Calculated properties

Q: What does DFT-PBEsol give for a (100)-oriented surface of Y$_2$Sc$_3$GaN$_6$ in C2/m, no. 12 (6.9-Å-thick slab)?
A: The ionisation energy is 3.0 eV.

Task: estimate the DFT-HSE06 result for the (010) surface of SrY2Ni4Ga2 in C2/m (8.1 Å film).
Answer: calculated band-gap energy 0.0 eV

Task: estimate the DFT-HSE06 result for a (11-20)-oriented surface of ZrFeSb in P6$_3$mc, no. 186 (6.5-Å-thick slab) (remark: doubtful: it includes the strain energy of another functional's geometry).
Answer: E$_{surf}$ 1.2 J/m2

Q: What does DFT-HSE06 give for Au$_2$In in Cmc2$_1$, no. 36?
A: The DOS within ~0.4 eV of E$_F$ is 0.242 states/eV per atom.